First-principles data

When the acid-hydrolytic rupture of the Si–N linkage of Si(OH)3-NHSiH3 (a molecular model of silicon nitride) by H3O⁺ in aqueous media (4 additional explicit water molecules, 1 M etchant, associative mechanism) is calculated with ωB97M-V/C-PCM//B3LYP-D4 (remark: this method missed its lab check; ωB97M-V's Si-N barriers are far below those from measured etch rates), the activation free energy at 25 °C (largest rise from the reactants or any earlier minimum) is 33.1 kJ mol⁻¹ and the lg(k/s⁻¹) per bond from Eyring theory at 25 °C and c(etchant) = 1 mol/L is 7.0.
We ran ωB97M-V//r2SCAN+rVV10 on H2 adsorbate on Si(110) with a complete Si–H termination layer (coverage 0.80 × 10¹⁴ cm⁻², molecular state) (remark: not checked against measurements) and found that its E_ads (negative for stable adsorption) is -0.05 eV.
We ran binary-encounter-Bethe (BEB) theory on G0W0 levels//ωB97X-D3(BJ) on gaseous CH3CCl3 (name: 1,1,1-trichloroethane) (remark: not checked against measurements) and found that its position of the maximum in the electron ionisation cross-section is 71 eV.
We ran r2SCAN meta-GGA on an In atom (bonded to 5 O; to 6 O without the defect; 2.57 Å from the defect) at an O vacancy holding one H (charge -1; as H on metal; the missing O was bonded to 1 In, 1 Ga and 1 Zn; nearest metals Ga at 1.8 Å, Zn at 2.5 Å, In at 2.6 Å, Zn at 3.0 Å and In at 3.5 Å) in amorphous In-Ga-Zn oxide (In:Ga:Zn = 4:2:3) (remark: not checked against measurements; a learned potential made the glass; it may ionize in a larger cell; metals trap two of the electrons, and in HSE06 such forms are almost never as stable as charge +1; without the cell's charged background, about 0.2 eV higher per unit of positive charge; with the core hole its sign may differ) and found that its initial-state indium 1s core-electron binding energy minus its mean value in the film without defects is 0.48 eV and its initial-state contribution to the In 1s binding energy shift, referenced to the same atom with no defect present is 0.25 eV.
We ran harmonic transition-state theory on r2SCAN+rVV10//rev-vdW-DF2 on the reaction Ti(cyclo[CCHCHCHCH])(CH3)2(Cp)* → Ti(CH3)2(Cp)* + cyclo[CCHCHCHCH]* on Si/Ti-terminated C54-TiSi2(131) (axes a < b < c) (remark: the same calculation in rev-vdW-DF2 missed its lab check on barriers; an adsorbate's ring lies on the surface, and has nearly left its metal) and found that its log10 kf(200 °C) in s⁻¹ is 3.1, its log10 kf(300 °C) in s⁻¹ is 5.0 and its log10 kf(400 °C) in s⁻¹ is 6.3.
When a surface F atom (bonded to Hf; 0.5 Å below the adsorbate-free surface's top heavy atom) beside reacted AlHMe2 (split into CH3Al (on F) and CH4 (with no bond to the surface)) on fluorinated monoclinic HfO2(-111) surface (18.3 F/nm²) (surface concentration Γ = 0.76 nm⁻²) is calculated with r2SCAN on r2SCAN+rVV10 geometries (remark: the surface is metastable, as it has a lower form; other products may be lower), the ground-state Bader charge of F is -0.68 e and the Bader charge on core-ionised F, counting the hole's positive charge is 0.04 e.
We ran HSE06 on r2SCAN+rVV10 geometries on perovskite SrHfO3:Sn (4 Sn_Hf per 8 f.u.) (one SQS supercell, lattice and ions fully relaxed) (remark: not checked against measurements) and found that its total energy relative to the perovskite end members (0.5 SrHfO3 + 0.5 SrSnO3) is -31.1 meV per formula unit.
We ran r2SCAN+rVV10 on rev-vdW-DF2 geometries on an ordered monolayer of the sulfonic acid C6H6O3S (R-SO3H → RSO3* + ½ H2, R = phenyl) on bare Pt(111) (remark: not checked against measurements; a small difference, which magnifies errors; at one density or more, includes a rearrangement of the surface) and found that its reaction energy per additional molecule as coverage goes from 3.75 to 4.28 nm⁻² (negative if favourable) is -1.6 eV and its reaction energy per additional molecule as coverage goes from 4.28 to 5.00 nm⁻² (negative if favourable) is -1.5 eV.